Calculated properties

When LuCo4Cd (F-43m) (double counting: fixed, kelvin: 600) is calculated with PBEsol+DMFT at 600 K with a fixed double counting, the relative DMFT spectral weight of the magnetic ions at the poorer gap edge (taken as 0 for no gap or a gap set by a wide band) is 0.0 %.
When PbFeO(BO₃) (Pnma) is calculated with HSE06, the formation energy from the elements is -1.73 eV/atom.